Calculated properties

* Si vacancy with added 2 H near the interface of SiO2 on 4H-SiC(11-20), 2.3 Å into the 4H-SiC from interface 1: HSE (remark: one site in one model; a broken-symmetry spin state; this method missed its lab check) 0/-1 trap level above the valence band edge of 4H-SiC 1.54 eV